optB88-vdW gives the neutral Si vacancy in Ge3N8Si3 (R3, #146) (28-atom supercell) a total magnetization of the cell of 4 μB and a largest on-site spin moment of 0.708 μB. PW91 predicts that a (11-20)-oriented CSi5 surface (P3m1, #156) (3.6 Å thin film) has a VBM depth below vacuum of 5.08 eV. vdW-DF-cx gives alpha-quartz SiO2 (P3221) (remark: doubtful: it includes the strain energy of another functional's geometry) a formation energy per atom of -2.70 eV/atom. In the lab, it shows a formation enthalpy of -910.7 kJ/mol (c II, 298.15 K, crystalline form stable below 848 K). PBEsol gives neutral antisite Sn on the Ti sublattice (next to 6 N) in CN2SnTi2 (P3m1, #156) (pure-element reservoirs, 24-atom supercell) a formation energy of 5.97 eV.